First-principles data

Within GGA-PBEsol, Se_V in zircon-type VScO4 (on 1 of 6 sublattice sites) (remark: doubtful: the k-mesh, or the interpolation on it, may be too coarse) is found to have a net spin magnetic moment per cell of 0.111 Bohr magnetons and a maximum spin magnetic moment on a single atom of 0.017 Bohr magnetons.
Within GGA-PBEsol, Sb_W in monoclinic WNiO4 (12.5% Sb doping) (remark: not the ground state) is found to have a net spin magnetic moment per cell of 15 Bohr magnetons and a maximum spin magnetic moment on a single atom of 1.497 Bohr magnetons.
A neutral Sc-on-Cr antisite in ScCrS3 (R-3) (30-atom cell) was studied in GGA-PBEsol, where its net spin magnetic moment per cell equals 15 Bohr magnetons and its maximum spin magnetic moment on a single atom equals 2.659 Bohr magnetons.
Pb_In in InMgF5 (C2/c, monoclinic) (on 1 of 4 sublattice sites) was studied in r²SCAN, where its net spin magnetic moment per cell equals 1 Bohr magnetons and its maximum spin magnetic moment on a single atom equals 0.236 Bohr magnetons.
Br_S (site 1 of 3) in ZnCu2SiS4 (Pmn21, orthorhombic) (on 1 of 16 sublattice sites) was studied in r²SCAN+D4, where its net spin magnetic moment per cell equals 1 Bohr magnetons and its maximum spin magnetic moment on a single atom equals 0.274 Bohr magnetons.
Vac_Ga[0] in Ga2MnTa (P4/mmm, tetragonal) (32-atom host supercell) was studied in r²SCAN (remark: doubtful), where its net spin magnetic moment per cell equals 26.87 Bohr magnetons.
Br_S[0] in NbCs2SBr5 (I4mm, tetragonal) (36-atom host supercell) was studied in PBEsol+SOC, where its net spin magnetic moment per cell equals 0.966 Bohr magnetons, its maximum spin magnetic moment on a single atom equals 0.638 Bohr magnetons and its maximum absolute site-resolved orbital moment m_orb equals 0.245 Bohr magnetons.
Cd_Ga (site 2 of 4) in Ga4In2P5As (P3m1, trigonal) (on 1 of 16 sublattice sites) was studied in DFT-LDA (remark: doubtful), where its net spin magnetic moment per cell equals 0.000 Bohr magnetons and its maximum spin magnetic moment on a single atom equals 0.000 Bohr magnetons.